Ta2O5 (space group Cm, No. 8) was studied in r²SCAN, where its electron polaron effective mass equals 10 m0 and its polaronic hole mass equals 9.3 m0. Zr5Mn (space group P4/mmm, No. 123) was studied in r2SCAN with spin–orbit coupling, where its magnetocrystalline anisotropy constant equals 0.60 MJ/m³, its magnetic anisotropy energy (MAE) equals 0.49 meV per magnetic atom, its anisotropy field equals 5.1 T, its magnetic hardness parameter κ equals 2.93 and its upper bound on (BH)_max equals 17 kJ/m³. Rb2AmO3 (space group C2/m, No. 12) was studied in r²SCAN, where its mean atoms-in-molecules (AIM) charge on Rb equals 0.81 e, its mean atoms-in-molecules (AIM) charge on Am equals 2.23 e and its mean atoms-in-molecules (AIM) charge on O equals -1.29 e. Pd2GeO6 (space group C2/m) was studied in r2SCAN+rVV10 and r2SCAN, where its polaronic hole mass equals 3.9 m0. Within r2SCAN with HSE06 band edges, a C substitutional on O (CO) in Ba2Nb2O7 (space group Cmc21, No. 36) (4a site at x = 0, y = 0.4, z = 0.28, growth conditions giving the lowest defect formation energy) (remark: further charges may be stable) is found to have a formation energy ΔEf with the Fermi level at the center of the bandgap of 2.60 eV. Within r2SCAN+U, LaMn3Cr4O12 (space group Im-3, No. 204) (T = 600 K) is found to have a cubic anharmonic force as a percentage of the harmonic force at classical thermal displacements of 18, a percent 4-phonon contribution to τ⁻¹ of heat-carrying phonons of 7 and an off-diagonal contribution to lattice thermal conductivity in percent of 8. Within r2SCAN with spin–orbit coupling, MnBrF (space group P21/m) is found to have a Mn orbital magnetic moment (spin quantization axis along b) of 0.007 μB and a local orbital moment on Mn with [−0.37 0 1] as the spin quantisation axis of 0.007 μB. Within r2SCAN with spin–orbit coupling, Cr2MnRuN (space group Amm2, No. 38) is found to have a Cr orbital magnetic moment (spin quantization axis along b) of -0.001 μB, a Mn orbital magnetic moment (spin quantization axis along b) of 0.009 μB, a Ru orbital magnetic moment (spin quantization axis along b) of 0.055 μB, a local orbital moment on Cr for spin quantisation along the a axis of -0.005 μB, a local orbital moment on Mn for spin quantisation along the a axis of 0.028 μB and a local orbital moment on Ru for spin quantisation along the a axis of 0.029 μB. RaLaCo2O5 (space group C2/m, No. 12) was studied in r²SCAN, where its Dsw equals 438 meV Å² and its exchange stiffness coefficient equals 1.4 pJ/m. A K substitutional on Ba (KBa) in BaZn2O3 (space group Immm, No. 71) (at the chemical potential limit most favorable to the defect) was studied in r2SCAN with HSE06 band edges (remark: further charges may be stable), where its formation energy ΔEf with the Fermi level at the center of the bandgap equals -0.36 eV. Within r²SCAN, La2Ir4CuAs3 (space group P-4m2, No. 115) is found to have an electric field gradient asymmetry η at the lanthanum nucleus of 0.62. La2IrCu3Sn4 (space group P-4m2, No. 115) was studied in r²SCAN, where its Vzz at the Ir nucleus equals -10.9 ×10²¹ V/m² and its electric field gradient asymmetry η at the iridium nucleus equals 0.00.